First-principles data

aluminum molybdenum oxide (AlMoO$_3$) [#11], T = 600 K by r2SCAN+U => phonon thermal conductivity 13 W/mK, k$_L$ (no isotope scattering) 13 W/mK, lattice thermal conductivity κ$_L$ for 100 nm grains 8.1 W/mK, lattice thermal diffusivity α$_L$ 4.2 mm²/s, volumetric heat capacity at constant volume 3.14 MJ/(m³ K), heat-capacity-weighted relative anharmonic linewidth (% of phonon frequency) 2.1
Sr$_6$Se$_5$S [#12], holes by HSE06 with spin–orbit coupling => S at carrier concentration 1e+18 cm⁻³ and T = 900 K 657 uV/K, S at carrier concentration 1e+19 cm⁻³ and T = 900 K 459 uV/K, S at carrier concentration 1e+20 cm⁻³ and T = 900 K 266 uV/K, S at carrier concentration 1e+21 cm⁻³ and T = 900 K 110 uV/K
AgC$_3$N$_2$H$_6$S [#2] by r2SCAN+rVV10 and r2SCAN => Fröhlich coupling constant α for electrons 3.27, polaron binding energy for electrons 60 meV, polaron effective mass m*$_p$ (electron) 2.7 m₀, Fröhlich electron-phonon coupling parameter for holes 5.96, mean longitudinal optical phonon energy 18 meV
CaScS2F [P4/nmm], at 600 K by r2SCAN => 50% thermal conductivity accumulation frequency at 100 nm grain size 109 cm^-1, 90% thermal conductivity accumulation frequency at 100 nm grain size 245 cm^-1
Sc$_3$Rh$_4$In intermetallic [#166] by r2SCAN => phonon energy at which the cumulative resistivity at 77 K reaches 50% of its total 16 meV
Mg$_3$Ta$_2$Al$_{18}$ intermetallic [#227] by r2SCAN => F$_{vib}$(50 K) 41 meV atom⁻¹, F$_{vib}$(100 K) 39 meV atom⁻¹, F$_{vib}$(200 K) 26 meV atom⁻¹, F$_{vib}$(298 K) 4 meV atom⁻¹, F$_{vib}$(600 K) -108 meV atom⁻¹, F$_{vib}$(1000 K) -314 meV atom⁻¹
KSrAsO4·8H2O [I41md] by r2SCAN => r.m.s. amplitude of thermal vibration of K along the c-axis at T = 298 K 0.152 Å, rms thermal displacement of K atoms normal to the c axis at 298 K 0.134 Å, r.m.s. amplitude of thermal vibration of Sr along the c-axis at T = 298 K 0.131 Å, rms thermal displacement of Sr atoms normal to the c axis at 298 K 0.109 Å, r.m.s. amplitude of thermal vibration of H along the c-axis at T = 298 K 0.190 Å, rms thermal displacement of H atoms normal to the c axis at 298 K 0.171 Å
ordered Sb$_2$Se$_{0.75}$S$_{2.25}$ [#2] by r2SCAN+rVV10 (remark: without LO-TO splitting) => highest optical phonon frequency at Γ 332 cm^-1
Ba2YSe3 [C2/m], at 600 K by r2SCAN+rVV10 => median MFP of heat-carrying phonons 24 nm, median v$_g$ of heat-carrying phonons 2.0 km s⁻¹, median lifetime of heat-carrying phonons 8.7 ps
AlSiAsS [#156], T = 300 K by r2SCAN+rVV10 => a-axis lattice thermal conductivity 48 W/mK, κ$_L$ along b 48 W/mK, c-axis phonon thermal conductivity k$_{ph}$ 2.9 W/mK
indium chromium fluoride (In$_2$CrF$_6$) [#2], T = 300 K by r2SCAN+U => lattice thermal conductivity κ$_L$ of an individual 100 nm crystallite along the a axis 1.5 W/mK, intragrain lattice thermal conductivity along b for a grain size of 100 nm 1.1 W/mK, intragranular κ$_{lat}$ along the c axis (grain size 100 nm) 1.7 W/mK
RhIn$_3$ intermetallic [#136] by r2SCAN => RMS Fermi speed 0.55 ×10⁶ m/s, electron–phonon coupling-weighted log-average phonon energy ħω_log 7.1 meV, Allen–Dynes root-mean-square phonon frequency ω$_2$ 9.9 meV, product λ⟨ω²⟩ of electron-phonon coupling strength and mean-square phonon energy 42 meV², λ-weighted median phonon energy 7.0 meV, ħω_max 29 meV